Calculated properties

crystal & system & theory & remark & result \\
\hline
a-InGaZnO4 (low density, 4.75 g/cc) & O atom (bonded to 2 In and 2 Zn; 3.76 Å from the defect) at interstitial H (charge -1; as H on metal; nearest metals In at 1.9 Å, Zn at 1.9 Å, In at 2.3 Å, Ga at 3.1 Å and In at 3.3 Å) & LAK on r2SCAN geometries & such values missed their lab check; a learned potential made the glass; usually not the lowest form at this charge; includes a lasting rearrangement of the glass; the sign means little, as η is near 1 & ¹⁷O NMR quadrupolar coupling parameter C_Q -2.92 MHz \\
In-Ga-Zn oxide (amorphous, 1:2:1 metal atomic ratio) & O atom (bonded to 1 In, 1 Ga and 1 Zn; to 2 In, 1 Ga and 1 Zn without the defect; 2.85 Å from the defect) at an O vacancy holding one H (charge +1; as H on metal; the missing O was bonded to 1 In, 1 Ga and 1 Zn; nearest metals Ga at 1.7 Å, Zn at 1.9 Å, In at 2.9 Å, Zn at 3.5 Å and Ga at 3.5 Å) & r²SCAN & such values missed their lab check; a learned potential made the glass; includes a lasting rearrangement of the glass & ¹⁷O NMR quadrupolar coupling parameter C_Q 2.96 MHz; electric field gradient asymmetry parameter 0.86 \\
In-Ga-Zn oxide (amorphous, 3:1:2 metal atomic ratio) & O atom (bonded to 1 In and 2 Zn; 3.86 Å from the defect) at interstitial H (charge -1; as H on metal; nearest metals In at 1.8 Å, Ga at 2.2 Å, Zn at 2.3 Å, In at 3.1 Å and In at 3.3 Å) & LAK on r2SCAN geometries & such values missed their lab check; a learned potential made the glass; usually not the lowest form at this charge & ¹⁷O NMR quadrupolar coupling parameter C_Q 2.85 MHz \\
amorphous Ga2O3 & O atom (bonded to 3 Ga at 1.81 to 1.90 Å) (the lower in coupling of 2 such), defect-free, quenched sample 1 & LAK on r2SCAN geometries & such values missed their lab check; a learned potential made the glass & ¹⁷O NMR quadrupolar coupling parameter C_Q 4.90 MHz \\